Calculations on a sheet of W2Mo3S6Se4 (space group Cm) (1 layer) with HSE06+D3(BJ) (remark: doubtful: it includes the strain energy of another functional's geometry) yield an E_form of -0.76 eV per atom.